| Crystal | Space group | Case | Functional | Remark | Result |
|---|---|---|---|---|---|
| MnCo5 | #189 | - | PBEsol | doubtful | a-axis lattice constant 4.251 Å; cell length c 3.914 Å; mass density 9.476 g/cc; mean NN distance 2.414 Å |
| Mg2Pd3Sn | #12 | - | PBEsol | - | a-axis lattice constant 7.816 Å; b-axis length 4.509 Å; cell length c 5.501 Å; mass density 8.335 g/cc; mean NN distance 2.730 Å; mean interatomic distance between palladium and its 8 nearest neighbouring atoms 2.758 Å |
| In2BiSbS2 | #8 | - | r2SCAN+D3(BJ) | - | a-axis lattice constant 12.29 Å; b-axis length 4.037 Å; cell length c 7.877 Å; mass density 5.793 g/cc; mean NN distance 2.644 Å; lattice parameter β (conventional cell) 113.6 ° |
| InAlPAs | P3m1 | -1.5% uniaxial strain along [1-100] | r²SCAN | - | a-axis lattice constant 4.045 Å; cell length c 6.727 Å; mass density 4.272 g/cc; mean NN distance 2.430 Å; minimum first-shell distance around Al 2.366 Å; maximum first-shell Al–neighbour separation r_max 2.482 Å |